First-principles data

crystal  symmetry  system  method  remark  result
monoclinic TiIrScSi₂  C2/m  -  MS-B86bl  -  density of states N(E) averaged over approximately EF ± 0.2 eV 0.435 states/eV per atom
Y3Ir  Cmcm  on the lattice of Y3Ni  vdW-DF-C09  doubtful: the average over energy may be far from the value at the Fermi level itself, and can even change the other way  density of states N(E) averaged over approximately EF ± 0.2 eV 1.310 states/eV per atom
rhombohedral WZr₄N₅  R3̄m  -  MACE-MPA-0 (machine-learned potential)  -  Voigt–Reuss–Hill shear modulus 107.1 GPa; polycrystalline Young's modulus (Hill) 281.9 GPa; C11 404.0 GPa; C12 182.4 GPa; C13 193.2 GPa; C33 348.1 GPa
monoclinic Si₇Ge₅  Cm  -  r2SCAN meta-GGA  -  density of states N(E) averaged over approximately EF ± 0.4 eV 0.311 states/eV per atom
rhombohedral TiIn₂RbCl₆  R3  +1.5% biaxial strain in the (0001) plane  AM05  -  density of states N(E) averaged over approximately EF ± 0.2 eV 0.698 states/eV per atom; spin polarization around the Fermi energy 100 %; largest local magnetic moment (spin contribution) 0.954 μ_B
monoclinic MoZrTi₂S₈  P2/m  -2.25% uniaxial strain along [100], other dimensions held  HSE12  -  theoretical bandgap 0.00 eV
Ag5Te2Cl  C2/m  -  r2SCAN meta-GGA  -  directionally averaged hole effective mass (harmonic mean) 0.554 m0
orthorhombic ScY₂LaP₄  Imma  -  r2SCAN meta-GGA  -  unit-cell parameter a 8.079 angstrom; b-axis lattice constant 11.41 angstrom; c lattice constant 8.083 angstrom; density 4.327 g/cm³; mean NN distance 2.828 angstrom; min. Sc–1NN distance 2.854 angstrom
hexagonal Hf₃Ta₃GeSi₂  P6̄2m  -  LAK  doubtful: it includes the strain energy of another functional's geometry  heat of formation -0.39 eV/atom
trigonal Zn₂SrTe₃  P3̄m1  -  GGA-PBEsol  -  heat of formation -0.58 eV/atom
monoclinic AuNaS₂  C2/m  -  HSE06 hybrid DFT  -  theoretical bandgap 0.75 eV
orthorhombic NiHf₃O  Cmcm  on the lattice of Hf3NiN  PBEsol+DMFT  -  theoretical bandgap 0.00 eV